Calculated properties

Crystal; Case; Theory; Remark; Energy barrier for polarization reversal [meV per formula unit]; Energy of the switched state relative to the initial state, with the dopant sites unchanged [meV per formula unit]; Spontaneous polarisation along c, taken as half the switched charge [μC/cm²]
polar orthorhombic ZrO2 (space group Pca2_1) with 3.12% of the cations replaced by Ca and 6.25% by Ta; stress-free, one Zr29Ta2CaO64 SQS, homogeneous ferroelectric reversal, oxygen shifting across the cation planes via the Pbcm phase; LDA; not checked against measurements; 130.7; 0.4; 66.1